DFT results

Hg4Sc7B12 (#187)
functional: r2SCAN
heat of formation: -0.73 eV per atom

Ni5O6 (#12)
functional: r2SCAN+U
heat of formation: -1.08 eV per atom

Ti3O (#51)
functional: r2SCAN
heat of formation: -1.53 eV per atom

AgAl31Sn16Te16 (P2)
functional: HSEsol
heat of formation: -0.15 eV per atom

α-ZnC2O4·2H2O
functional: r2SCAN
heat of formation: -1.21 eV per atom

Hg2SiS4 (#121)
functional: HSE06+D3
heat of formation: -0.37 eV per atom

Cs3VMo2S6O24 (#2)
functional: r2SCAN+U
heat of formation: -1.91 eV per atom

ZnBi2O4 (#130)
functional: HSE06
heat of formation: -1.16 eV per atom

RuIrF6 (R-3)
functional: r2SCAN
heat of formation: -1.70 eV per atom

BiLiO3 (#56)
functional: HSE06
heat of formation: -1.17 eV per atom

NiAsS (P213)
functional: r2SCAN
heat of formation: -0.39 eV per atom

Al4PtRh (#123)
functional: r2SCAN
heat of formation: -0.84 eV per atom

V2O5 (#85), treated as non-magnetic
functional: r2SCAN+U
heat of formation: -2.30 eV per atom
experiment: V2O5 (Pmmn): formation enthalpy -373 kcal/mol, or -2.31 eV/atom (298 K)

SnCdAs2 (#55)
functional: r2SCAN+rVV10
heat of formation: -0.13 eV per atom
experiment: SnCdAs2 (I-42d): formation enthalpy -60.7 kJ/mol

Zr8CuN8S5 (#160)
functional: r2SCAN
heat of formation: -1.79 eV per atom

KSi (#142)
functional: r2SCAN+rVV10
heat of formation: -0.13 eV per atom

PbO (#88)
functional: HSE06
heat of formation: -1.01 eV per atom
experiment: PbO (litharge, P4/nmm): formation enthalpy -217.3 kJ/mol (298 K)

ScNb5C6 (C2/m)
functional: r2SCAN
heat of formation: -0.71 eV per atom

Ti2Nb21S43 (R3)
functional: r2SCAN+rVV10
heat of formation: -1.27 eV per atom

CuPO3 (#62)
functional: r2SCAN+rVV10
heat of formation: -1.69 eV per atom

BiLuO4 (#15)
functional: HSE06+D3
heat of formation: -2.07 eV per atom

WAlBiO6 (#159)
functional: r2SCAN
heat of formation: -2.33 eV per atom

HgCuW4Nb4 (#12)
functional: r2SCAN
heat of formation: 0.02 eV per atom

Al5RhTi (#123)
functional: r2SCAN
heat of formation: -0.61 eV per atom